Computed values

magnesium orthosilicate [P3̄m1, no. 164], Ru substitutional on Mg (site 1 of 2), 1 out of 8 | r²SCAN | substitution energy E_sub: 6.22 eV
As₃Ga₄Sb [Cm, no. 8], Bi substitutional on Sb (site 2 of 2), 1 out of 6 | GGA-PBEsol | substitution energy E_sub: 0.54 eV
MnRu2As [Fm-3m], Fe substituting for Ru, 1 in 16 | SevenNet-l3i5 (machine-learned potential) | substitution energy E_sub: 0.74 eV
Al₂As₃Ga₃Sb₂ [Cm, no. 8], Te substitutional on As (next to 1 Al and 3 Ga), 1 out of 9 | LAK (remark: doubtful: it includes the strain energy of another functional's geometry) | substitution energy E_sub: 1.21 eV